First-principles data

Task: estimate the DFT-r2SCAN result for a single F-for-O substitution in an amorphous oxide with cation composition In:Ga:Zn = 2:2:1 (charge -1, as a fluoride ion, with two electrons trapped near it, with F bonded to Ga at 1.81 Å, In at 2.63 Å) (remark: a learned potential made the glass; in a larger cell the conduction band may take its electrons).
Answer: highest harmonic vibrational frequency of the defect atoms (host fixed) 489 cm^-1 and Bader effective charge of that F -0.81 e

Task: estimate the r2SCAN ΔSCF on HSE06 geometries result for an added F atom (bonded to 1 Zn at 2.05 Å and 1 In at 2.19 Å with an angle of 107°; 1.1 Å into the amorphous InGaZnO4 from the interface) at an O vacancy with added 2 F (charge 0; 2.0 Å into the amorphous InGaZnO4 from the interface) in a stack of bilayer model 2 of a-SiO2 on top of a-InGaZnO4 (remark: atoms' shifts narrowly missed their lab check; one small model of the interface).
Answer: XPS binding energy of F 1s from the valence-band edge of amorphous InGaZnO4, with single-line calibration to experiment 683.07 eV

Q: What does scalar-relativistic ωB97M-V give for a neutral C atom interacting with a neutral Mo atom in vacuum (lowest electronic state found, relative to the separate atoms) (remark: not checked against measurements)?
A: The interatomic potential energy U(r) at r = 0.9 Å is 57.88 eV, the interatomic potential energy U(r) at r = 1 Å is 30.53 eV, the interatomic potential energy U(r) at r = 1.1 Å is 14.68 eV, the interatomic potential energy U(r) at r = 1.2 Å is 5.458 eV, the interatomic potential energy U(r) at r = 1.3 Å is 0.139 eV and the interatomic potential energy U(r) at r = 1.4 Å is -2.809 eV.

Task: estimate the DFT-r2SCAN result for a Nb-on-C substitution (Nb_C) in 4H-carborundum in P63mc, hexagonal (on the 2a site with 4 Si neighbours at a mean 1.89 Å).
Answer: shortest Nb–C bond length, q = +2 2.29 Å, niobium displacement from the lattice site in the +2 charge state 0.96 Å, shortest Nb–C bond length, q = +1 2.29 Å, niobium displacement from the lattice site in the +1 charge state 0.97 Å, shortest Nb–Si bond length, q = 0 2.25 Å and niobium displacement from the lattice site in the 0 charge state 0.99 Å

Task: estimate the r2SCAN+SOC result for TaRhGe in Pnma (r2SCAN structure, axes b < a < c).
Answer: specific Sharvin conductance, (111) plane 0.115 ×10¹⁵ S/m²

Task: estimate the rev-vdW-DF2 result for CH3CCCCH3 on Mo(110).
Answer: Bader charge on the adsorbate (net) -1.57 e, adsorption-induced work function change at a coverage of one adsorbate per 1.12 nm² -0.55 eV and wavenumber of the stiffest harmonic adsorbate mode 2984 cm^-1

Q: What does DFT-r2SCAN give for substitutional Hf (Hf_Ru) in hexagonal close-packed elemental ruthenium (remark: the same calculation in PBEsol missed its lab check)?
A: The Ω_rel is 6.3 Å³, the rate of change of formation energy with (001) in-plane biaxial tensile strain is -149 meV/% and the dE_f/dε (uniaxial stress ∥ [100], tensile ε > 0) is -55 meV/%.

Task: estimate the ωB97M-V/SMD//B3LYP-D4 result for the first TS on the Si–O cleavage pathway for attack of HF together with H3O⁺ on the SiO2 model cluster SiF3-OSi(OH)2F in water (3 further explicit waters, etchant at 1 mol/L, its parts already together, associative path; at this point: Si-F forms and H transfer).
Answer: Wiberg bond index of the Si–O bond to the leaving group 0.74, IAO partial charge of the central Si 2.10 e, charge of the departing O atom in the intrinsic atomic orbital basis -1.02 e and Wiberg bond index of the forming Si–F bond 0.20